Calculated properties

| Compound | Space group | Method | Eb^BSE (lowest singlet exciton) [eV] | Energy of the first bright exciton relative to the lowest singlet exciton [meV] | Total oscillator strength density of the lowest-lying bright exciton [per nm³] | Lowest bright exciton oscillator strength for optimally polarised light [per nm³] | Singlet–triplet exchange splitting of the lowest exciton [meV] |
|---|---|---|---|---|---|---|---|
| SiICl | P21/m, No. 11 | the Bethe-Salpeter equation (on r2SCAN's bands) | 0.752 | 0.000 | 0.51 | 1.5 | 102.7 |